Simulation summary

Zn4Cu3La2Mg (P-4m2, no. 115), point defect Cu_Mg (q = 0), pure-element reservoirs, 40-atom supercell
functional: HSE06
remark: doubtful: it includes the strain energy of another functional's geometry
energy of formation: 0.02 eV

Zr2Co2Sn (P4/mbm), (100) surface, 14.2 Å film
functional: LDA
electron work function: 3.77 eV

double perovskite BiNaCs2F6, point defect V_F (q = 0), 30-atom supercell
functional: PBEsol
net μ_spin per cell: 1 μ_B
maximum local spin moment: 0.239 μ_B

Ag3Cd2Pd4 (Immm, no. 71)
functional: MS-PBEl
average DOS within approximately ±0.4 eV of the Fermi level: 0.412 states/eV per atom

Cr4V3 (R3m, no. 160), (11-20) face, 8.1 Å thick
functional: HSE06
average DOS within approximately ±0.2 eV of the Fermi level: 0.671 states/eV per atom

In5Sb2PS3 (Pmm2, no. 25)
functional: PET-OMat-S (machine-learned potential)
compression modulus: 27 GPa

FeNi2 (P-62m), neutral Fe vacancy (site 2 of 2), 27-atom cell
functional: r2SCAN
average DOS within approximately ±0.4 eV of the Fermi level: 0.782 states/eV per atom
spin polarisation near the Fermi level: -65.44 %
net μ_spin per cell: 35.96 μ_B
maximum local spin moment: 3.239 μ_B

InSc2S4 (I41/amd, no. 141), point defect Se_S, 1/16 substitution
functional: BEEF-vdW
average DOS within approximately ±0.4 eV of the Fermi level: 0.401 states/eV per atom

magnesium difluoride, slab model of the (110) surface, around 10 angstroms thick, outermost fluorine swapped out for bromine
functional: PBEsol
E_vac − E_CBM: 3.78 eV

GeTiO4 (Pmmm, no. 47)
functional: AM05
remark: doubtful: it includes the strain energy of another functional's geometry
ΔH_f: -2.36 eV per atom

Sb4SeSTe4 (Pm, no. 6)
functional: HSE06+D3(BJ)
ΔH_f: -0.16 eV per atom

CdTiTeO6 (P312), (11-20) surface, 7.7 Å film
functional: HSEsol
calculated energy band gap: 3.54 eV